Computed values

The ligand transfer F* + SnCl4 → Cl* + SnFCl3, which hands Cl to a top In atom (originally bonded to 3 O and 3 F) on fluorinated (111)-oriented slab of bixbyite In₂O₃ with 3.4 × 10¹⁴ fluorine atoms per cm² (1.78 nm² cell) was studied in r²SCAN+rVV10, where its chlorine-indium distance in the transition-state geometry, for the bond that forms equals 2.69 Å, its tin-fluorine distance in the transition-state geometry, for the bond that forms equals 2.06 Å, its interatomic Sn-Cl distance in the activated complex (bond cleaved by the reaction) equals 2.63 Å and its ω_imag at the TS, lower bound on its absolute value equals 30 cm⁻¹.